Within HISS, ordered Hf0.5Ti0.5MoSi2 (Pm) is found to have a calculated E_gap of 0.00 eV.
Ti3Fe3Ir3In2Ga (Imm2) was studied in MACE-MPA-0 (machine-learned potential), where its polycrystalline transverse sound velocity equals 2.326 km/s and its elastic Debye temperature θD equals 316.6 K.
HfNi2As2 (P-3m1) was studied in PBEsol, where its N(E) within ~0.2 eV of EF equals 0.567 states/eV per atom, its C11 equals 246.3 GPa, its C12 equals 131.4 GPa, its C13 equals 104.0 GPa, its C33 equals 229.4 GPa and its C44 equals -10.80 GPa.
ordered Mg0.5Cd0.5SiSb1.5P0.5 (P1) was studied in r2SCAN, where its atomic volume equals 27.6 Å³/atom.
Ta4Pd5Pt (Cmmm) was studied in r2SCAN, where its unit-cell edge length a equals 4.000 Å, its lattice constant b equals 19.90 Å, its lattice constant c equals 3.989 Å, its mass density equals 15.18 g/cm^3 and its average nearest-neighbor distance equals 2.785 Å.
CoNiCd2 (P4/mmm) was studied in r2SCAN (remark: doubtful), where its net magnetization equals 0.38 μB/atom.
Sn2S3Se (C2/m) was studied in optPBE-vdW, where its atomic volume equals 25.6 Å³/atom.
ordered Sc0.4Ga0.4Al0.2N (R3m) was studied in r2SCAN, where its atomic volume equals 10.0 Å³/atom.